Formula & Space group & System & Method & Remark & Result \\
\hline
Hf6N2O & P-31m & at 5 GPa & MACE-MPA-0 (machine-learned potential) & - & mean atomic volume 15.0 Å^3/atom \\
titanium orthosilicate & I-4m2 & - & PBEsol & - & E$_{f}$ -2.96 eV per atom \\
ordered Ba$_{0.2}$Sr$_{0.8}$O & C2/m & - & PBEsol & - & low-frequency dielectric constant 25.7 \\
Ag2ZnTiS3Te & Cm & - & PBEsol & - & E$_{f}$ -0.55 eV per atom \\
IrPt$_{2}$ & P-3m1 & - & SevenNet-0 (machine-learned potential) & without LO-TO splitting & highest-frequency Γ mode without LO–TO splitting 156 cm⁻¹ \\
CrTa$_{3}$ & Immm & lattice parameters set to V$_{3}$Cr values & PBEsol & without LO-TO splitting & highest-frequency Γ mode without LO–TO splitting 366 cm⁻¹ \\
ordered Ga$_{0.8}$Al$_{0.2}$As$_{0.4}$P$_{0.6}$ & Imm2 & - & HISS & - & m$_{e}$* 0.33 m₀ \\
Si$_{4}$TiW & F222 & - & r2SCAN+SOC & - & DOS near E$_{F}$ (about ±0.2 eV) 0.278 states/eV per atom \\